rSCAN gives alpha-Hf(0001) (10.0 Å film) a DOS within ~0.2 eV of EF of 1.229 states/eV per atom. GGA-PBEsol gives HgGa4P4Se [R3m] an elastic stiffness constant C13 of 42.02 GPa, an elastic stiffness constant C33 of 166.4 GPa, an elastic stiffness constant C44 of 32.49 GPa, a Poisson's ratio from the Hill-averaged bulk and shear moduli of 0.277, a speed of sound (longitudinal, polycrystalline) of 4.983 km/s and a polycrystalline transverse sound velocity of 2.767 km/s. r2SCAN0 predicts that a neutral O vacancy (site 1 of 4) in Fe2P2O7 [P21/c] (44-atom cell) has a calculated energy gap between occupied and unoccupied states of 5.182 eV, a net spin magnetisation per cell of 32 Bohr magnetons and a max. atomic spin moment ms of 3.628 Bohr magnetons. r²SCAN predicts that CaAg2Ga(10-10) [R-3m] (6.5 Å film) has a DOS within ~0.2 eV of EF of 0.471 states/eV per atom. BEEF-vdW gives a neutral nickel interstitial in La4Pt3Ni [Pmm2] (32-atom cell, from the pure elements) (remark: doubtful: it includes the strain energy of another functional's geometry) a defect formation enthalpy ΔHf of 0.49 eV. GGA-PBEsol gives EuCoGe3(100) [I4mm] (6.4 Å film) a work function of 4.07 eV. r²SCAN predicts that an indium dopant on a tin site (site 1 of 2) in YRu4Sn6 [I-42m] (1 in 18) has a lattice constant a of 6.880 Å, a unit-cell parameter c of 9.776 Å, an avg. dopant–NN distance (4 neighbors) of 2.687 Å and a change in cell volume per atom of 0.155 %. rVV10 gives Ge4Sb2Te5Se [Pm] a ΔEf of -0.03 eV/atom. PET-MAD-S 1.6 (machine-learned potential) gives Cs2PbSn2Te4 [C2/m] a minimum optical phonon frequency ω_min at the Γ point (imaginary modes negative) of 31.39 cm⁻¹. GGA-PBEsol gives the (100) surface of RhCu3 [I4/mmm] (3.7 Å film) a DOS within ~0.2 eV of EF of 0.862 states/eV per atom. GGA-PBEsol gives an iodine dopant on a sulfur site (site 2 of 2) in K2CdSnS4 [C2] (4.17% I) a net spin magnetisation per cell of 1 Bohr magnetons and a max. atomic spin moment ms of 0.176 Bohr magnetons. r2SCAN+D3(BJ) gives Ge substituting for Sb (site 2 of 5) in BiSb5S2Te7 [P1] (1 in 10) a ΔE_sub of 0.35 eV.